Ga₃InSeS₃ (space group P3m1), neutral Se vacancy, 32-atom cell by HSE06@PBE -> theoretical widest gap near the Fermi level 0.734 eV, theoretical gap between filled and empty levels 0.734 eV
CaH₂O₂, sheet by HSE06@PBE -> theoretical widest gap near the Fermi level 5.367 eV, theoretical gap between filled and empty levels 5.367 eV